Computed values

a film of cubic KBr(110) on rhombohedral CaPtF6(01-12) was studied in r²SCAN+rVV10 with HSE06 band edges, where its hole barrier from the film into the substrate equals 1.88 eV and its electron barrier from the substrate into the film equals 2.75 eV.

a film of tetragonal AgInSe2(110) on orthorhombic PbCl2(101) was studied in r²SCAN+rVV10 with HSE06 band edges, where its hole barrier from the film into the substrate equals 2.35 eV.

Within DFT-HSE06, a film of cubic GaAs(110) on tetragonal ZnGeAs2(110) (remark: not checked against measurements) is found to have a hole barrier from the film into the substrate of -0.09 eV and an electron barrier from the substrate into the film of 0.20 eV.

a film of rhombohedral BaSnF6(10-10) on SiO2(001) (P4_12_12) was studied in r²SCAN+rVV10 with HSE06 band edges, where its hole barrier from the film into the substrate equals -1.65 eV and its electron barrier from the substrate into the film equals -1.45 eV.